Simulation summary

1. ZrHfMg₂N₄ in P2/m: DFT-PBEsol (remark: without LO-TO splitting) ω_max(Γ) 647 cm⁻¹
2. GaMoHf₄ in P4/mcc: DFT-PBEsol (remark: without LO-TO splitting) ω_max(Γ) 236 cm⁻¹